Simulation summary

Within DFT (r2SCAN), hafnium at the Σ9 (221)[1-10] symmetric tilt grain boundary in fcc copper (1 solute atom per 0.77 nm²) (remark: this method missed its lab check) is found to have a segregation energy from a substitutional site in bulk Cu (negative if bound) (most stable site) of -0.59 eV.